An ordered monolayer of the aminosilane C15H36N2Si (O-H* + R-SiMe2(NMe2) → O-SiMe2R* + HNMe2, R = 11-aminoundecyl) on (0001)-oriented alpha-quartz SiO2 substrate with 9.7 geminal surface hydroxyls per nm² (1.95 molecules per nm², 2 per cell) was studied in rev-vdW-DF2 (remark: this kind of calculation missed its lab check; such changes were mostly too negative), where its change in work function on coating (the step in the vacuum level, with no band bending) equals -0.86 eV.

The recoil ejection of Cl from the surface of bare m-HfO2(-111) surface with HCl added (0.8 per nm²) (kick along the outward normal to the Cl atom, which has 3 Cl-Hf bonds to the surface and is outermost, 1.31 nm² cell at 0 K) was studied in HSE06 on r2SCAN geometries (remark: not checked against measurements), where its frozen-atom removal energy (to take neutral Cl far away with every atom frozen) equals 5.41 eV.